According to MS2, Zr$_4$TiHfN$_6$ in P3m1, trigonal has a DOS near E$_F$ (about ±0.4 eV) of 0.326 states/eV per atom. At the r2SCAN level, RbLaSTe in R3m, rhombohedral shows a formation energy from the elements of -1.96 eV per atom. At the r2SCAN level, Cs2CaH2F2 in I4/mmm (remark: without LO-TO splitting) shows a top zone-centre optical mode of 928 cm^-1. According to HSE06+BSE, K$_2$FCl in R$\bar{3}$m, rhombohedral has a lowest direct exciton binding energy of 1.152 eV, an energy of the first bright exciton of 5.184 eV and a RI at 589 nm (incl. excitons) of 1.621.